When LaRhH6 (R-3m, no. 166) is calculated with r2SCAN, the ΔEf is -0.5 eV/atom.
When Sr3Pb5O8 (Cm, no. 8) is calculated with MACE-MPA-0 (machine-learned potential), the ΔEf is -1.8 eV/atom.
When CrPt2Cu (P4/mmm) is calculated with r2SCAN, the volume is 14 Å³ per atom.
We ran PBEsol on CdMnS2 (Cm, no. 8) and found that its ΔEf is -0.5 eV/atom.